Computed values

## VCoSi [F$\bar{4}$3m]
PBEsol+DMFT results
largest lasting moment of a d shell in the paramagnet: 0.046 μB
largest instantaneous moment of a d shell: 1.823 μB